Calculated properties

MS-PBEl run on Ag, (111) in-plane biaxial strain of -0.75% (remark: doubtful: the k-mesh, or the interpolation on it, may be too coarse) finished: strain-induced change in total energy = 1.042 meV atom⁻¹, average of the two in-plane principal stresses (tension taken as positive) = -1.450 GPa